Relaxed structures from a DFT study of these cases:
- an N vacancy with added S near the interface of Al2O3 on GaN(0001)
- an N vacancy near the interface of Al2O3 on GaN(0001)

They can include metastable forms and reference structures, such as a clean host or a free molecule. Learned potentials proposed many of the starting structures, and made any amorphous part.

A periodic cell (Al52Ga75H4N74O79S, charge +2, net moment 1 μB), relaxed in r2SCAN:
285
Lattice="11.4785 0 0 -0.4415 11.47 0 -0.3313 -0.3754 23.6772" pbc="T T T"
N 7.858 5.491 0.037
N 0.792 10.081 0.036
N 8.736 2.455 0.106
N 2.524 3.999 0.067
N 10.95 4.78 0.116
N 6.962 8.548 0.148
N 6.537 0.169 0.224
N 0.333 1.683 0.178
N 4.748 6.258 0.167
N 1.683 7.056 0.247
N 3.905 9.358 0.184
N 10.041 7.829 0.292
N 9.151 10.888 0.279
Ga 5.155 1.478 0.659
Ga 2.155 2.189 0.682
Ga 7.349 3.734 0.663
Ga 4.308 4.461 0.734
Ga 2.543 10.622 0.727
Ga 8.296 0.73 0.838
Ga 10.472 3.004 0.752
Ga 1.222 5.237 0.784
Ga 9.573 6 0.788
Ga 6.554 6.746 0.761
Ga 3.48 7.568 0.806
Ga 0.34 8.352 0.822
Ga 5.668 9.825 0.811
Ga 10.963 11.334 0.782
Ga 8.681 9.084 0.873
N 5.185 1.436 2.657
N 2.112 2.192 2.659
N 10.502 2.965 2.709
N 7.397 3.724 2.67
N 4.31 4.481 2.7
N 1.229 5.256 2.734
N 9.612 6.009 2.741
N 6.536 6.782 2.724
N 2.542 10.617 2.696
N 10.953 11.371 2.728
N 8.288 0.688 2.77
N 3.44 7.556 2.75
N 0.355 8.324 2.763
N 8.722 9.089 2.799
N 5.652 9.851 2.752
Ga 3.434 0.928 3.33
Ga 0.355 1.69 3.346
Ga 5.645 3.205 3.322
Ga 2.554 3.962 3.338
Ga 4.772 6.26 3.338
Ga 6.511 0.18 3.357
Ga 8.73 2.478 3.36
Ga 10.94 4.74 3.366
Ga 7.846 5.49 3.352
Ga 1.675 7.035 3.379
Ga 10.055 7.796 3.37
Ga 6.96 8.563 3.395
Ga 3.874 9.355 3.351
Ga 0.798 10.111 3.381
Ga 9.182 10.879 3.388
N 6.521 0.178 5.307
N 3.426 0.926 5.293
N 0.348 1.688 5.307
N 8.74 2.463 5.317
N 5.646 3.217 5.286
N 2.55 3.965 5.298
N 10.934 4.738 5.321
N 7.856 5.509 5.306
N 4.773 6.275 5.292
N 1.666 7.035 5.341
N 10.052 7.801 5.321
N 6.968 8.583 5.339
N 3.873 9.36 5.303
N 0.784 10.11 5.326
N 9.186 10.875 5.338
Ga 5.185 1.442 5.94
Ga 7.407 3.732 5.946
Ga 4.318 4.492 5.916
Ga 1.22 5.226 5.935
Ga 6.539 6.79 5.942
Ga 3.46 7.567 5.899
Ga 0.324 8.334 5.938
Ga 5.638 9.87 5.949
Ga 11.387 -0.085 5.986
Ga 8.288 0.677 5.955
Ga 2.104 2.188 5.964
Ga 10.505 2.954 5.968
Ga 9.614 6.021 5.961
Ga 8.743 9.09 5.971
Ga 2.543 10.622 5.963
N -0.076 -0.102 7.943
N 8.295 0.662 7.906
N 5.174 1.445 7.886
N 2.098 2.184 7.926
N 10.518 2.943 7.929
N 7.418 3.735 7.895
N 4.317 4.508 7.864
N 1.216 5.22 7.91
N 9.621 6.022 7.917
N 6.557 6.809 7.887
N 3.464 7.572 7.853
N 0.329 8.322 7.895
N 8.768 9.086 7.924
N 5.64 9.881 7.895
N 2.53 10.612 7.916
Ga 1.682 7.04 8.295
Ga 8.738 2.442 8.535
Ga 5.64 3.225 8.501
Ga 2.582 3.956 8.528
Ga 4.791 6.29 8.478
Ga 6.982 8.614 8.514
Ga 3.877 9.363 8.522
Ga 6.516 0.203 8.55
Ga 3.427 0.915 8.576
Ga 0.348 1.661 8.622
Ga 10.902 4.733 8.567
Ga 7.857 5.519 8.555
Ga 10.067 7.789 8.599
Ga 0.786 10.077 8.611
Ga 9.193 10.875 8.581
N 5.632 3.252 10.424
N 4.857 6.302 10.405
N 6.972 8.671 10.449
N 6.493 0.276 10.497
N 3.411 0.892 10.528
N 8.725 2.439 10.468
N 2.629 3.908 10.496
N 10.841 4.698 10.547
N 7.851 5.516 10.518
N 3.898 9.419 10.464
N 9.209 10.89 10.53
N 0.339 1.646 10.62
S 1.702 7.051 10.608
N 10.026 7.771 10.562
N 0.78 10.061 10.58
Ga 7.391 3.711 11.049
Ga 4.39 4.551 11.08
Ga 1.163 4.933 11.075
Ga 6.587 6.852 11.088
Ga 8.724 9.132 11.121
Ga 5.665 9.971 11.077
Ga 8.273 0.677 11.187
Ga 5.14 1.527 11.174
Ga 2.138 2.146 11.211
Ga 10.436 2.891 11.161
Ga 3.795 7.676 11.156
Ga 2.538 10.597 11.219
Ga -0.09 -0.156 11.31
Ga 9.549 6.013 11.305
Ga 0.115 8.457 11.45
H 8.313 0.602 12.718
O 6.628 7.384 12.846
O 4.738 1.971 12.938
O 7.306 3.353 12.866
O 4.787 4.796 12.908
O 1.073 4.965 12.885
O 3.958 7.54 12.943
O 9.092 8.96 12.939
O 5.352 10.007 12.887
O 1.821 2.407 13.031
O 10.376 2.971 13.09
O -0.235 10.65 13.08
O 2.56 10.799 13.092
O 9.067 6.119 13.154
O 0.19 7.84 13.243
Al 8.176 7.662 13.701
Al 5.601 3.313 13.751
Al 0.491 3.524 13.834
Al 8.7 2.894 13.906
Al 4.067 6.069 13.941
Al 5.357 8.403 13.854
Al 0.831 6.344 13.975
Al 4.162 10.889 13.96
Al 10.556 9.197 14.167
Al 1.136 11.119 14.326
Al 2.879 2.373 14.486
O 2.45 6.196 14.737
O 8.645 1.317 14.758
O -0.284 5.204 14.865
O 6.982 8.619 14.874
O 5.532 0.493 15.002
O 4.127 3.6 14.982
Al 9.353 5.719 14.951
O 4.292 9.429 14.995
O 5.107 6.847 15.098
O 9.633 7.63 15.125
O 3.056 0.712 15.196
O 0.411 0.775 15.165
O 6.661 2.977 15.215
O 8.97 4.008 15.194
O 1.4 3.109 15.349
O 0.694 9.61 15.253
O 9.433 10.257 15.252
Al 10.142 0.516 15.389
Al 7.021 1.172 15.6
O 7.548 5.946 15.672
Al 7.953 9.646 15.977
Al 6.515 7.314 16.165
Al 7.452 4.221 16.294
Al 4.501 0.844 16.504
Al 2.455 6.517 16.485
Al 0.648 1.994 16.642
O 7.233 11.096 16.575
Al 4.325 3.964 16.718
Al -0.122 5.118 16.668
Al 4.094 9.176 16.685
O 10.337 1.501 16.831
O 0.752 6.609 16.813
O 2.626 8.228 16.841
Al 0.968 9.02 16.897
O 9.748 5.829 16.977
Al 9.603 7.61 17.06
O 7.958 8.274 17.112
O 6.144 1.457 17.209
O 3.8 2.367 17.267
O 5.906 4.526 17.357
O 3.199 5.212 17.403
O 5.339 8.064 17.372
O 10.746 8.904 17.448
O 0.08 3.604 17.512
O 3.985 10.768 17.475
O 8.495 3.828 17.778
Al 9.523 2.453 18.037
Al 7.123 0.374 18.092
O 1.52 1.394 18.123
O 1.545 9.83 18.471
Al 9.054 5.357 18.712
O 8.485 1.179 18.762
Al 3.284 2.309 18.957
O 9.682 7.212 19.019
Al 5.067 7.675 19.079
Al 10.272 9.322 19.126
Al 1.535 -0.036 19.197
Al 5.879 4.631 19.185
O 5.902 10.796 19.267
O -0.631 11.034 19.305
Al 0.312 3.471 19.381
O 2.141 3.672 19.377
Al 2.914 5.323 19.372
O 4.635 6.005 19.416
O 1.65 6.639 19.436
O 3.742 8.811 19.441
O 8.682 10.128 19.374
Al 4.091 10.652 19.375
O 10.554 2.209 19.486
O 10.7 4.958 19.464
O 3.389 0.597 19.607
Al 9.862 0.507 19.684
O 4.805 3.259 19.659
O 7.518 5.205 19.704
Al 1.936 8.441 19.655
Al -0.21 6.669 19.835
O 6.498 8.091 19.945
Al 7.11 9.686 19.87
O 0.103 8.504 20.09
O 1.577 -0.293 21.137
O 6.722 2.07 21.344
O 0.525 3.609 21.312
O 3.028 5.148 21.303
O 3.976 10.619 21.334
O 9.325 0.635 21.416
Al 5.231 2.93 21.531
O 5.794 4.76 21.534
O 2.032 8.633 21.477
O 3.406 2.282 21.556
O 8.95 3.853 21.577
Al 7.59 5.125 21.635
O 10.781 6.316 21.571
O 7.233 9.757 21.642
Al 3.16 0.453 21.665
O 8.015 6.911 21.73
O 4.828 7.634 21.745
O 10.02 9.261 21.749
Al 2.23 3.639 21.841
Al 0.47 9.583 21.76
Al 8.34 2.13 21.889
Al 10.599 4.513 21.901
Al 6.628 8.064 21.88
Al 4.472 5.89 21.975
Al 3.661 8.995 21.999
Al 9.621 7.524 22.139
Al 8.758 10.478 22.133
H -0.02 1.287 22.834
H 6.24 -0.234 22.879
H 1.35 6.71 22.903
N 3.09 0.505 23.647
N 5.26 2.857 23.648

A periodic cell (Al52Ga75H4N74O79S, charge +1), relaxed in HSE06:
285
Lattice="11.4785 0 0 -0.4415 11.47 0 -0.3313 -0.3754 23.6772" pbc="T T T"
N 7.861 5.498 0.039
N 0.794 10.088 0.039
N 8.742 2.459 0.114
N 2.527 4.006 0.074
N 10.956 4.785 0.127
N 6.541 0.175 0.232
N 0.338 1.689 0.19
N 4.749 6.268 0.17
N 6.963 8.556 0.15
N 3.906 9.365 0.187
N 1.685 7.064 0.257
N 10.046 7.834 0.291
N 9.157 10.892 0.279
Ga 5.161 1.485 0.668
Ga 2.159 2.195 0.694
Ga 7.356 3.739 0.67
Ga 4.313 4.469 0.741
Ga 2.547 10.63 0.734
Ga 8.302 0.732 0.847
Ga 10.477 3.008 0.766
Ga 1.227 5.244 0.796
Ga 9.576 6.005 0.794
Ga 6.558 6.753 0.765
Ga 3.482 7.575 0.815
Ga 0.343 8.358 0.83
Ga 5.671 9.831 0.82
Ga 10.966 11.34 0.791
Ga 8.685 9.088 0.876
N 5.188 1.445 2.661
N 2.115 2.202 2.666
N 10.504 2.973 2.718
N 7.398 3.732 2.673
N 4.312 4.491 2.705
N 1.231 5.264 2.744
N 9.613 6.017 2.744
N 6.537 6.79 2.727
N 2.543 10.627 2.699
N 10.954 11.379 2.734
N 8.291 0.695 2.775
N 3.441 7.565 2.757
N 0.356 8.333 2.769
N 8.724 9.096 2.8
N 5.653 9.859 2.757
Ga 3.436 0.939 3.333
Ga 0.356 1.7 3.349
Ga 5.644 3.217 3.324
Ga 2.556 3.973 3.342
Ga 4.772 6.271 3.339
Ga 6.511 0.189 3.358
Ga 8.728 2.487 3.361
Ga 10.939 4.75 3.368
Ga 7.844 5.501 3.352
Ga 1.676 7.046 3.383
Ga 10.054 7.805 3.371
Ga 6.959 8.572 3.395
Ga 3.874 9.366 3.353
Ga 0.799 10.121 3.384
Ga 9.181 10.887 3.389
N 6.522 0.187 5.311
N 3.428 0.934 5.298
N 0.35 1.695 5.312
N 8.741 2.471 5.321
N 5.647 3.226 5.29
N 2.552 3.973 5.304
N 10.936 4.746 5.325
N 7.857 5.517 5.309
N 4.775 6.284 5.296
N 1.669 7.043 5.348
N 10.054 7.809 5.324
N 6.969 8.59 5.342
N 3.874 9.368 5.308
N 0.787 10.119 5.33
N 9.188 10.882 5.342
Ga 8.292 0.683 5.95
Ga 5.19 1.449 5.937
Ga 7.41 3.739 5.941
Ga 4.322 4.499 5.913
Ga 1.223 5.232 5.93
Ga 6.543 6.797 5.938
Ga 3.466 7.575 5.896
Ga 0.327 8.342 5.933
Ga 5.643 9.877 5.944
Ga 11.391 -0.079 5.982
Ga 2.108 2.195 5.961
Ga 10.508 2.961 5.964
Ga 9.616 6.028 5.956
Ga 8.745 9.095 5.967
Ga 2.547 10.629 5.961
N -0.074 -0.093 7.946
N 8.296 0.672 7.907
N 5.175 1.454 7.889
N 2.1 2.193 7.929
N 10.52 2.951 7.93
N 7.417 3.745 7.896
N 4.316 4.517 7.868
N 1.218 5.229 7.913
N 9.622 6.031 7.918
N 6.557 6.817 7.89
N 3.466 7.581 7.856
N 0.331 8.332 7.896
N 8.77 9.094 7.925
N 5.641 9.889 7.896
N 2.532 10.621 7.919
Ga 1.682 7.049 8.279
Ga 6.516 0.212 8.541
Ga 8.737 2.454 8.524
Ga 5.639 3.237 8.494
Ga 2.581 3.966 8.524
Ga 7.857 5.529 8.547
Ga 4.791 6.299 8.474
Ga 6.981 8.623 8.506
Ga 3.878 9.373 8.517
Ga 3.427 0.926 8.571
Ga 0.349 1.672 8.615
Ga 10.903 4.742 8.56
Ga 10.068 7.799 8.59
Ga 0.788 10.087 8.605
Ga 9.193 10.885 8.571
N 5.631 3.264 10.422
N 4.858 6.31 10.408
N 6.974 8.681 10.446
N 6.495 0.281 10.494
N 3.411 0.903 10.53
N 8.725 2.454 10.461
N 2.627 3.919 10.499
N 10.842 4.707 10.547
N 7.851 5.525 10.515
N 3.898 9.427 10.465
N 9.211 10.899 10.527
N 0.34 1.655 10.623
S 1.702 7.059 10.604
N 10.029 7.78 10.56
N 0.784 10.066 10.582
Ga 7.39 3.72 11.044
Ga 4.389 4.558 11.079
Ga 1.161 4.943 11.076
Ga 6.591 6.864 11.077
Ga 8.727 9.139 11.11
Ga 5.666 9.979 11.07
Ga 8.277 0.691 11.168
Ga 5.145 1.536 11.163
Ga 2.14 2.157 11.211
Ga 10.435 2.901 11.154
Ga 3.798 7.683 11.151
Ga 2.542 10.609 11.216
Ga -0.088 -0.15 11.298
Ga 9.548 6.022 11.294
Ga 0.117 8.462 11.446
H 8.325 0.643 12.707
O 6.634 7.395 12.84
O 4.761 1.967 12.928
O 7.302 3.369 12.865
O 4.764 4.793 12.921
O 1.062 4.973 12.887
O 3.962 7.544 12.939
O 9.098 8.967 12.933
O 5.352 10.005 12.885
O 1.825 2.423 13.039
O 10.37 2.978 13.088
O -0.229 10.654 13.075
O 2.564 10.811 13.098
O 9.067 6.133 13.153
O 0.194 7.847 13.246
Al 5.594 3.31 13.749
Al 8.181 7.671 13.692
Al 0.483 3.528 13.829
Al 5.362 8.401 13.849
Al 8.69 2.899 13.902
Al 4.063 6.082 13.941
Al 0.823 6.347 13.979
Al 4.168 10.881 13.956
Al 10.559 9.206 14.157
Al 1.131 11.131 14.321
Al 2.856 2.383 14.512
O 2.445 6.205 14.74
O 8.638 1.322 14.755
O -0.295 5.211 14.864
Al 9.342 5.728 14.95
O 6.988 8.621 14.869
O 5.516 0.493 15.004
O 4.124 3.583 15
O 4.296 9.426 14.997
O 0.399 0.786 15.149
O 5.113 6.857 15.088
O 9.631 7.636 15.125
O 3.035 0.728 15.214
O 6.66 2.978 15.214
O 8.962 4.015 15.188
O 9.435 10.261 15.242
O 0.691 9.63 15.258
Al 10.133 0.519 15.379
O 1.376 3.117 15.357
Al 7.012 1.171 15.594
O 7.54 5.946 15.68
Al 7.961 9.644 15.968
Al 6.517 7.321 16.157
Al 7.455 4.22 16.299
Al 4.493 0.843 16.508
Al 2.441 6.506 16.495
Al 0.635 1.978 16.642
O 7.238 11.094 16.559
Al 4.334 3.956 16.733
Al -0.144 5.095 16.666
Al 4.086 9.166 16.684
O 10.333 1.478 16.83
O 0.751 6.558 16.84
O 2.604 8.226 16.833
Al 0.969 9.059 16.903
O 9.737 5.829 16.97
Al 9.606 7.609 17.061
O 7.962 8.277 17.104
O 6.144 1.443 17.203
O 3.807 2.363 17.292
O 5.915 4.513 17.371
O 3.216 5.215 17.404
O 5.335 8.058 17.369
O 0.037 3.577 17.51
O 10.754 8.902 17.451
O 3.979 10.761 17.471
O 8.506 3.825 17.777
Al 9.548 2.458 18.032
Al 7.136 0.369 18.081
O 1.501 1.383 18.117
O 1.544 9.839 18.477
O 8.495 1.18 18.748
Al 9.059 5.354 18.711
Al 3.312 2.324 18.99
O 9.688 7.21 19.008
Al 5.066 7.682 19.082
Al 10.275 9.322 19.134
Al 1.533 -0.027 19.205
Al 5.888 4.639 19.203
O 5.904 10.799 19.258
O -0.633 11.031 19.32
Al 0.314 3.471 19.385
O 2.141 3.675 19.362
O 10.712 4.963 19.441
Al 2.922 5.324 19.378
O 4.641 6.011 19.414
O 1.661 6.644 19.445
O 3.738 8.816 19.428
O 8.682 10.126 19.37
Al 4.088 10.654 19.371
O 10.556 2.207 19.495
O 3.388 0.602 19.602
Al 9.858 0.509 19.686
O 4.811 3.272 19.675
O 7.53 5.203 19.709
Al 1.935 8.445 19.659
Al -0.205 6.667 19.827
O 6.493 8.104 19.949
Al 7.111 9.694 19.876
O 0.106 8.498 20.088
O 1.582 -0.288 21.137
O 6.734 2.1 21.348
O 0.534 3.628 21.309
O 3.042 5.143 21.302
O 3.972 10.621 21.325
O 9.317 0.636 21.414
O 3.404 2.286 21.546
O 5.801 4.777 21.532
O 2.034 8.645 21.475
Al 5.24 2.946 21.562
O 8.962 3.86 21.586
O 10.774 6.314 21.56
O 7.24 9.76 21.642
Al 3.16 0.456 21.676
Al 7.599 5.131 21.655
O 8.017 6.92 21.729
O 4.825 7.642 21.742
O 10.026 9.264 21.743
Al 0.475 9.592 21.77
Al 8.344 2.139 21.906
Al 2.235 3.645 21.858
Al 10.606 4.517 21.922
Al 6.63 8.07 21.891
Al 4.475 5.897 21.986
Al 3.659 9.003 22.009
Al 9.624 7.527 22.143
Al 8.764 10.48 22.138
H -0.017 1.294 22.848
H 6.247 -0.231 22.891
H 1.351 6.716 22.916
N 3.094 0.514 23.649
N 5.261 2.866 23.651

A periodic cell (Al52Ga75H4N74O79S, charge -1), relaxed in HSE06:
285
Lattice="11.4785 0 0 -0.4415 11.47 0 -0.3313 -0.3754 23.6772" pbc="T T T"
N 2.522 3.996 0.049
N 7.848 5.488 0.033
N 0.788 10.081 0.042
N 8.729 2.445 0.113
N 10.943 4.775 0.104
N 6.952 8.549 0.15
N 6.529 0.161 0.231
N 0.327 1.675 0.178
N 4.741 6.258 0.164
N 1.674 7.055 0.244
N 3.894 9.354 0.175
N 10.031 7.829 0.295
N 9.144 10.886 0.28
Ga 5.148 1.472 0.665
Ga 2.149 2.187 0.679
Ga 7.345 3.73 0.669
Ga 4.303 4.459 0.732
Ga 2.538 10.615 0.741
Ga 10.469 2.999 0.754
Ga 1.217 5.23 0.774
Ga 9.567 5.995 0.786
Ga 6.546 6.743 0.768
Ga 3.471 7.564 0.81
Ga 0.332 8.348 0.829
Ga 5.653 9.817 0.824
Ga 10.958 11.328 0.796
Ga 8.288 0.721 0.852
Ga 8.673 9.08 0.883
N 2.104 2.185 2.647
N 5.175 1.434 2.655
N 10.492 2.956 2.7
N 7.387 3.723 2.665
N 4.305 4.483 2.689
N 1.219 5.249 2.717
N 9.596 6.011 2.731
N 6.521 6.781 2.725
N 3.43 7.553 2.742
N 2.533 10.609 2.703
N 10.946 11.363 2.735
N 8.277 0.682 2.775
N 0.344 8.322 2.758
N 8.712 9.085 2.802
N 5.636 9.844 2.76
Ga 3.421 0.924 3.334
Ga 0.347 1.688 3.347
Ga 5.631 3.209 3.323
Ga 2.548 3.959 3.324
Ga 6.495 0.176 3.364
Ga 8.717 2.478 3.359
Ga 10.923 4.739 3.35
Ga 7.83 5.493 3.355
Ga 4.752 6.265 3.352
Ga 1.664 7.033 3.376
Ga 10.05 7.795 3.382
Ga 6.948 8.56 3.405
Ga 3.857 9.342 3.375
Ga 0.787 10.099 3.403
Ga 9.172 10.875 3.396
N 6.507 0.172 5.311
N 3.415 0.917 5.291
N 0.34 1.68 5.301
N 8.726 2.462 5.31
N 5.636 3.217 5.281
N 2.554 3.952 5.265
N 10.905 4.733 5.285
N 7.835 5.511 5.305
N 4.749 6.282 5.303
N 1.654 7.022 5.31
N 10.056 7.799 5.327
N 6.961 8.579 5.346
N 3.853 9.336 5.323
N 0.776 10.087 5.343
N 9.179 10.87 5.339
Ga 8.285 0.674 5.947
Ga 5.173 1.443 5.934
Ga 7.397 3.732 5.946
Ga 4.305 4.493 5.917
Ga 1.209 5.216 5.897
Ga 2.098 2.191 5.961
Ga 10.499 2.954 5.957
Ga 9.603 6.019 5.953
Ga 6.518 6.787 5.952
Ga 3.406 7.542 5.97
Ga 0.344 8.291 6.001
Ga 8.745 9.08 5.977
Ga 5.622 9.856 5.951
Ga 2.534 10.612 5.975
Ga 10.945 11.373 5.99
N 1.18 5.131 7.786
N -0.079 -0.106 7.944
N 8.295 0.668 7.894
N 5.161 1.457 7.878
N 2.096 2.177 7.919
N 10.496 2.931 7.909
N 7.402 3.741 7.897
N 4.309 4.515 7.864
N 9.599 6.03 7.902
N 6.537 6.813 7.899
N 3.397 7.545 7.913
N 0.35 8.276 7.943
N 8.764 9.088 7.929
N 5.622 9.879 7.895
N 2.523 10.61 7.926
Ga 6.511 0.215 8.504
Ga 8.73 2.454 8.527
Ga 5.621 3.24 8.502
Ga 2.551 3.977 8.51
Ga 10.903 4.737 8.527
Ga 4.755 6.307 8.495
Ga 6.974 8.62 8.504
Ga 3.846 9.332 8.522
Ga 3.412 0.917 8.572
Ga 0.34 1.67 8.607
Ga 7.848 5.529 8.555
Ga 10.079 7.788 8.605
Ga 0.777 10.045 8.608
Ga 9.19 10.879 8.576
Ga 1.613 6.872 8.68
N 6.521 0.334 10.436
N 5.622 3.28 10.436
N 4.874 6.334 10.435
N 6.972 8.709 10.442
N 3.39 0.94 10.527
N 8.747 2.491 10.461
N 2.607 4.01 10.482
N 10.849 4.768 10.491
N 7.848 5.539 10.526
N 3.913 9.462 10.47
N 9.207 10.917 10.532
N 0.336 1.685 10.609
N 10.021 7.799 10.58
N 0.762 10.082 10.576
Ga 1.228 5.376 10.819
Ga 5.678 10.048 11.001
Ga 5.144 1.533 11.126
Ga 10.478 2.989 11.136
Ga 7.39 3.73 11.053
Ga 4.365 4.584 11.077
Ga 6.616 6.89 11.095
Ga 8.72 9.163 11.145
Ga 8.293 0.733 11.159
Ga 2.118 2.261 11.176
Ga 3.886 7.732 11.21
Ga 2.518 10.626 11.208
Ga -0.085 -0.117 11.294
Ga 9.57 6.019 11.292
Ga 0.103 8.473 11.473
S 1.914 7.325 11.958
H 8.305 0.672 12.699
O 0.885 4.919 12.726
O 6.735 7.483 12.843
O 5.41 10.237 12.826
O 7.301 3.336 12.87
O 4.795 4.747 12.938
O 4.856 1.782 12.953
O 1.858 2.413 13.025
O 4.317 7.582 13.045
O 9.001 9.06 12.988
O 10.365 2.944 13.085
O -0.256 10.695 13.096
O 2.547 10.824 13.086
O 9.068 6.107 13.166
O -0.147 7.837 13.343
Al 0.497 3.542 13.748
Al 8.245 7.654 13.725
Al 5.507 8.702 13.739
Al 5.602 3.23 13.753
Al 0.846 6.352 13.799
Al 8.709 2.898 13.901
Al 4.156 11.131 13.912
Al 4.139 6.084 13.953
Al 10.515 9.245 14.169
Al 1.133 11.073 14.336
Al 2.819 2.359 14.523
O 2.459 6.116 14.62
O 8.672 1.329 14.788
O -0.237 5.278 14.867
O 4.388 9.558 14.931
O 4.143 3.472 14.99
Al 9.414 5.724 14.957
O 6.892 8.571 14.951
O 5.577 0.546 15.078
O 0.452 0.742 15.229
O 3.113 0.701 15.176
O 6.684 2.983 15.231
O 8.96 4.037 15.18
O 9.483 7.631 15.178
O 1.358 3.111 15.315
O 0.676 9.568 15.25
O 9.412 10.27 15.305
Al 10.173 0.527 15.409
O 4.837 6.488 15.516
Al 7.068 1.2 15.646
O 7.517 5.95 15.759
Al 7.932 9.611 16.012
Al 6.397 7.248 16.202
Al 7.457 4.23 16.302
Al 2.738 6.552 16.32
Al 4.546 0.898 16.534
Al 0.035 5.236 16.639
Al 4.152 9.277 16.613
O 7.235 11.085 16.596
Al 0.658 2.047 16.652
Al 4.344 3.992 16.696
O 0.938 6.748 16.738
O 2.748 8.271 16.728
O 10.356 1.59 16.809
Al 0.978 8.756 16.815
O 9.854 5.835 16.984
Al 9.522 7.585 17.089
O 7.918 8.298 17.193
O 6.199 1.488 17.264
O 3.828 2.39 17.3
O 5.92 4.479 17.401
O 3.166 5.186 17.404
O 5.346 8.159 17.393
O 10.74 8.817 17.435
O 0.2 3.71 17.518
O 4.022 10.814 17.495
O 8.523 3.843 17.776
Al 9.508 2.453 18.045
Al 7.136 0.352 18.111
O 1.535 1.406 18.114
O 1.52 9.748 18.431
Al 9.077 5.341 18.724
O 8.514 1.154 18.76
Al 3.31 2.315 18.987
O 9.644 7.149 19.039
Al 1.575 -0.071 19.125
Al 5.047 7.697 19.076
Al 10.33 9.36 19.07
Al 5.878 4.624 19.212
O -0.605 11.061 19.243
Al 2.902 5.332 19.332
O 5.931 10.768 19.286
Al 0.334 3.486 19.37
O 2.163 3.664 19.421
O 4.628 6.015 19.384
O 1.614 6.633 19.442
O 8.731 10.117 19.397
Al 4.109 10.643 19.387
O 10.571 2.22 19.459
O 10.691 4.935 19.525
O 3.725 8.815 19.474
O 3.388 0.576 19.591
Al 9.894 0.513 19.69
O 4.819 3.247 19.697
O 7.528 5.177 19.719
Al 1.909 8.436 19.655
Al -0.243 6.666 19.856
Al 7.153 9.641 19.851
O 6.483 8.075 19.955
O 0.069 8.499 20.095
O 1.575 -0.319 21.111
O 0.527 3.601 21.312
O 3.033 5.156 21.292
O 3.969 10.617 21.336
O 9.341 0.636 21.414
O 6.731 2.072 21.35
O 3.4 2.261 21.544
O 5.79 4.769 21.527
O 2.012 8.621 21.476
Al 5.236 2.925 21.558
O 8.948 3.842 21.587
Al 7.589 5.121 21.65
O 10.771 6.322 21.589
O 7.255 9.738 21.626
Al 3.141 0.438 21.67
O 8.01 6.912 21.735
O 4.819 7.632 21.746
Al 2.237 3.639 21.819
O 10.03 9.264 21.779
Al 0.464 9.58 21.776
Al 8.339 2.127 21.911
Al 10.598 4.509 21.887
Al 6.62 8.061 21.892
Al 4.465 5.889 21.984
Al 3.644 8.989 21.993
Al 8.764 10.475 22.137
Al 9.611 7.53 22.152
H -0.031 1.277 22.837
H 6.233 -0.247 22.89
H 1.341 6.715 22.904
N 3.08 0.498 23.644
N 5.253 2.853 23.642
